{"compound": "Au4GeSb3", "space_group": "Pm-3m", "system": "V_{Au} (q = 0) (next to 6 Sb), 32-atom host supercell", "method": "r2SCAN", "mean outward shift of the defect site's first shell of neighbours [Å]": 0.126, "largest shift of a host atom [Å]": 0.126}
{"compound": "YSc3In2N6", "space_group": "C2", "system": "V_{Sc} (q = 0) (site 2 of 3), 36-atom host supercell", "method": "r2SCAN", "mean outward shift of the defect site's first shell of neighbours [Å]": 0.171, "largest shift of a host atom [Å]": 0.185}
{"compound": "Mg2NiAl3", "space_group": "P63/mmc", "system": "V_{Al} (q = 0), 36-atom host supercell", "method": "r2SCAN", "mean outward shift of the defect site's first shell of neighbours [Å]": -0.012, "largest shift of a host atom [Å]": 0.277}
{"compound": "Y8P3Se4S", "space_group": "R-3m", "system": "V_{Y} (q = 0) (next to 2 P, 1 S and 3 Se), 32-atom host supercell", "method": "r2SCAN", "mean outward shift of the defect site's first shell of neighbours [Å]": 0.025, "largest shift of a host atom [Å]": 0.064}
{"compound": "Au3Cu7Ga4", "space_group": "P-1", "system": "neutral Ga vacancy (next to 3 Au and 7 Cu), 28-atom cell", "method": "r2SCAN", "mean outward shift of the defect site's first shell of neighbours [Å]": -0.094, "largest shift of a host atom [Å]": 0.724}
{"compound": "Nb2In", "space_group": "I4/mmm", "system": "neutral In vacancy, 27-atom cell", "method": "r2SCAN", "mean outward shift of the defect site's first shell of neighbours [Å]": -0.035, "largest shift of a host atom [Å]": 0.285}
{"compound": "Ca3Ir4Ge4", "space_group": "I-43m", "system": "Ge_{Ir} (q = 0), 33-atom host supercell", "method": "r2SCAN", "mean outward shift of the defect site's first shell of neighbours [Å]": 0.183, "largest shift of a host atom [Å]": 0.353}
{"compound": "Y5Pd4Ga", "space_group": "P4/mmm", "system": "V_{Ga} (q = 0), 40-atom host supercell", "method": "r2SCAN", "mean outward shift of the defect site's first shell of neighbours [Å]": -0.047, "largest shift of a host atom [Å]": 0.202}
{"compound": "CdZn6O7", "space_group": "Imm2", "system": "V_{O} (q = 0) (site 3 of 4), 28-atom host supercell", "method": "HSE06", "mean outward shift of the defect site's first shell of neighbours [Å]": -0.149, "largest shift of a host atom [Å]": 0.405}
{"compound": "Ti7Al", "space_group": "Fm-3m", "system": "Al_{Ti} (q = 0) (next to 2 Al and 10 Ti), 32-atom host supercell", "method": "r2SCAN", "mean outward shift of the defect site's first shell of neighbours [Å]": -0.001, "largest shift of a host atom [Å]": 0.027}
{"compound": "Co4AgSe8", "space_group": "I-4m2", "system": "V_{Se} (q = 0) (3-fold site), 26-atom host supercell", "method": "r2SCAN", "mean outward shift of the defect site's first shell of neighbours [Å]": 0.158, "largest shift of a host atom [Å]": 0.164}
{"compound": "CaPd2In7", "space_group": "I4/mmm", "system": "V_{Pd} (q = 0), 30-atom host supercell", "method": "r2SCAN", "mean outward shift of the defect site's first shell of neighbours [Å]": -0.069, "largest shift of a host atom [Å]": 0.124}
{"compound": "La5Ag2Zn", "space_group": "I4/mcm", "system": "neutral La vacancy (14-fold site), 32-atom cell", "method": "r2SCAN", "mean outward shift of the defect site's first shell of neighbours [Å]": -0.064, "largest shift of a host atom [Å]": 0.215}
{"compound": "CaLaAgSe3", "space_group": "Cmcm", "system": "Ag_{La} (q = 0), 36-atom host supercell", "method": "r2SCAN", "mean outward shift of the defect site's first shell of neighbours [Å]": -0.141, "largest shift of a host atom [Å]": 0.411}
{"compound": "Sn5Ge6Si5", "space_group": "P1", "system": "neutral Sn vacancy (site 1 of 5), 32-atom cell", "method": "r2SCAN", "mean outward shift of the defect site's first shell of neighbours [Å]": -0.233, "largest shift of a host atom [Å]": 0.488}
{"compound": "In6GaSb7", "space_group": "P1", "system": "Ga_{Sb} (q = 0) (site 7 of 7), 28-atom host supercell", "method": "r2SCAN", "mean outward shift of the defect site's first shell of neighbours [Å]": -0.162, "largest shift of a host atom [Å]": 0.171}
{"compound": "TaNbMoP3", "space_group": "Cm", "system": "V_{P} (q = 0) (next to 3 Mo, 2 Nb and 1 Ta), 36-atom host supercell", "method": "r2SCAN", "mean outward shift of the defect site's first shell of neighbours [Å]": 0.019, "largest shift of a host atom [Å]": 0.103}
{"compound": "ordered MoAs0.5P0.5", "space_group": "P-6m2", "system": "V_{P} (q = 0), 36-atom host supercell", "method": "r2SCAN", "mean outward shift of the defect site's first shell of neighbours [Å]": 0.024, "largest shift of a host atom [Å]": 0.060}
{"compound": "CeAgCd2", "space_group": "Fm-3m", "system": "V_{Ce} (q = 0), 32-atom host supercell", "method": "PBEsol", "mean outward shift of the defect site's first shell of neighbours [Å]": -0.409, "largest shift of a host atom [Å]": 0.409}
{"compound": "La2Cu4Ga3Sn", "space_group": "P-4m2", "system": "neutral Sn-on-Ga antisite (4-fold site), 30-atom cell", "method": "r2SCAN", "mean outward shift of the defect site's first shell of neighbours [Å]": 0.096, "largest shift of a host atom [Å]": 0.102}
{"compound": "Mo3VTe8", "space_group": "P-6m2", "system": "v_{Mo} (q = 0) (site 1 of 2), 36-atom host supercell", "method": "r²SCAN+rVV10", "mean outward shift of the defect site's first shell of neighbours [Å]": -0.020, "largest shift of a host atom [Å]": 0.021}
{"compound": "Zr6RhSb2", "space_group": "P31m", "system": "neutral Sb vacancy, 27-atom cell", "method": "r2SCAN", "mean outward shift of the defect site's first shell of neighbours [Å]": 0.002, "largest shift of a host atom [Å]": 0.089}
{"compound": "Au8Cu3", "space_group": "C2/m", "system": "neutral Au vacancy (site 4 of 4), 33-atom cell", "method": "r2SCAN", "mean outward shift of the defect site's first shell of neighbours [Å]": -0.085, "largest shift of a host atom [Å]": 0.183}
{"compound": "In4Ga2P3Sb3", "space_group": "P1", "system": "neutral In vacancy (site 4 of 4), 36-atom cell", "method": "r2SCAN", "mean outward shift of the defect site's first shell of neighbours [Å]": -0.539, "largest shift of a host atom [Å]": 0.681}